Formula & Space group & Theory & Result \\
\hline
CaPtAg & Cmcm & r²SCAN & formation energy per atom -0.62 eV per atom \\
RbK(BH4)2 & R-3m & HSE06 & theoretical band gap 7.36 eV \\
Ti3VGe2C2 & P3m1 & r²SCAN & ρλ product along the least favorable axis 21.5 ×10⁻¹⁶ Ω m²; transport spin polarization -9 % \\
PbFeIn$_{2}$O$_{6}$ & R3 & r2SCAN+U & first-neighbor distance r(Fe–O) 2.01 angstrom; first-neighbor distance r(In–O) 2.13 angstrom; first-neighbor distance r(Pb–O) 2.23 angstrom \\
La$_{2}$Al$_{3}$Si & Pmm2 & r²SCAN & Si 3p orbital occupancy per atom 3.0; barycentre of the filled part of the Si 3p band referenced to the Fermi energy -2.79 eV \\
K$_{2}$Nb$_{3}$Cl$_{9}$ & C2/m & r2SCAN+rVV10 & first-order pressure coefficient of the electronic gap -29.5 meV/GPa; theoretical ∂E$_{g}$/∂(ln V) 0.56 eV; theoretical slope of the minimum direct gap vs. ln(V/V$_{0}$) 0.37 eV; bulk modulus of elasticity 19.1 GPa \\
CaMnTeO$_{6}$ & P-31c & r2SCAN+U & mean Mn spin moment together with the spin it induces in its surroundings 3 μB \\
Li$_{2}$CaMg$_{10}$ & Fmmm & r²SCAN & density of states at the Fermi level 0.58 per eV per atom \\
LiTlUBr6 & P-31c & r2SCAN+U & opposite-spin valence band edge below the VBM 0.41 eV; energy of the other spin channel's band edge above the conduction band minimum 1.02 eV \\
SrRuO3 & R-3c & r²SCAN & optical absorption per unit volume of a small spherical particle in water between 400 and 700 nm 12 μm²/μm³; optical absorption per unit volume of a small spherical particle in water between 700 and 1350 nm 19 μm²/μm³ \\
Cu2ZnSiTeS3 & Cm & r2SCAN shifted to the HSE06 gap & long-wavelength index of refraction 2.67; ε$_{∞}$ 7.15; 589 nm refractive index 2.94; optical birefringence (λ → ∞) 0.126; birefringence (λ = 589 nm) 0.196; direct absorption onset at α = 1 μm⁻¹ 2.15 eV \\
Fe2Pd9Zn & P4/mmm & r²SCAN & average atomic basin volume of iron from Bader analysis 10.7 Å3; average atomic basin volume of palladium from Bader analysis 15.6 Å3; average atomic basin volume of zinc from Bader analysis 11.3 Å3 \\